yttrium titanium oxide (YTiO3) (space group Cc, #9)
functional: r2SCAN+U
mean Y on-site force constant: 239 N/m
mean Ti on-site force constant: 284 N/m
mean O on-site force constant: 182 N/m

Ca2MgBi2 (space group Cmc21)
functional: r2SCAN+rVV10
square root of the a-axis mean-square displacement of Bi at 298 K: 0.096 angstrom
Bi rms displacement from equilibrium along b, ⟨u_b²⟩^(1/2), at 298 K: 0.111 angstrom
rms vibrational amplitude of bismuth in the c direction at 298 K: 0.151 angstrom

barium strontium tin oxide (Ba2SrSnO) (space group Imma, #74)
functional: r2SCAN + spin-orbit coupling
remark: The undoped crystal's own electrons and holes change the coefficient by 10 μV/K or more up to 10¹⁹ per cm³ at 300 K, up to 10²⁰ at 600 K and up to 10²⁰ at 900 K, and the second set's often at heavier doping and lower temperature too. Those values, of which some even have their sign reversed, hang on the overlap, and on giving electrons and holes the same relaxation time. r2SCAN can close a real gap. HSE06 gives these bands no gap
300 K conductivity-to-relaxation-time ratio (undoped): 2.1 ×10¹⁸ per Ω m s
600 K conductivity-to-relaxation-time ratio (undoped): 4.7 ×10¹⁸ per Ω m s
900 K conductivity-to-relaxation-time ratio (undoped): 7.6 ×10¹⁸ per Ω m s

Ca2MgSn3Te6 (space group C2/m)
functional: r2SCAN+rVV10
maximum phonon wavenumber: 225 cm^-1
highest Γ-point LO phonon wavenumber: 225 cm^-1
DOS-weighted average phonon frequency ωav: 99 cm^-1
Debye temperature θD from the average phonon frequency: 191 K
largest phonon DOS gap: 0 cm^-1
ZPE: 18.5 meV/atom

bismuth titanium oxide (Bi2TiO5) (space group Cmc21, #36), conduction electrons
functional: HSE06 + spin-orbit coupling
Seebeck coefficient at 600 K and a carrier concentration of 1e+18 cm⁻³: -540 uV/K
Seebeck coefficient at 600 K and a carrier concentration of 1e+19 cm⁻³: -344 uV/K
Seebeck coefficient at 600 K and a carrier concentration of 1e+20 cm⁻³: -164 uV/K
Seebeck coefficient at 600 K and a carrier concentration of 1e+21 cm⁻³: -39 uV/K

thulium lead carbide (Tm3PbC) (space group Pm-3m, #221)
functional: r²SCAN
maximum phonon wavenumber: 530 cm^-1
DOS-weighted average phonon frequency ωav: 171 cm^-1
Debye temperature θD from the average phonon frequency: 328 K
largest phonon DOS gap: 220 cm^-1
ZPE: 31.8 meV/atom
cv at 298 K: 0.158 J/(g K)

gold fluoride (AuF) (space group Pnma, #62), T = 300 K
functional: r2SCAN+rVV10
median mean free path of heat carriers: 26 nm
median phonon group velocity (heat-carrying modes): 1.8 km s⁻¹
median phonon scattering time for heat-carrying modes: 12 ps

lead titanium oxide (Pb9TiO11) (space group P4, #75)
functional: r²SCAN
powder d_eff: 2.32 pm/V
largest nonlinear optical coefficient d with fundamental and second harmonic polarised in the same direction: 2.93 pm/V
Miller's rule coefficient Δ: 0.017 pm/V

silver zinc aluminum fluoride (AgZnAlF6) (space group P-31c, #163)
functional: r²SCAN
cv at 298 K: 0.589 J/(g K)

Ba2GeTe2S2 (space group P21/m, #11), T = 300 K
functional: r2SCAN+rVV10
a-axis phonon thermal conductivity κph: 1.1 W/m-K
κph ∥ b: 1.4 W/m-K
lattice thermal conductivity along the c axis: 1.2 W/m-K

CoSi3P3 (space group P21, #4)
functional: r²SCAN
remark: signs depend on the cell's orientation
piezoelectric stress coefficient e14: -0.04 C/m²
piezoelectric stress coefficient e16: -0.02 C/m²
piezoelectric stress coefficient e21: 0.05 C/m²
piezoelectric stress coefficient e22: -0.04 C/m²
piezoelectric stress coefficient e23: 0.05 C/m²
piezoelectric stress coefficient e25: 0.02 C/m²

nickel gold indium oxide (NiAu2InO6) (space group C2/c, #15)
functional: r2SCAN+U and HSE06
ν of the strongest IR band: 658 cm^-1
maximum IR mode intensity: 763 km/mol
IR intensity summed over all modes: 4396 km/mol
largest ωLO among the polar modes: 767 cm^-1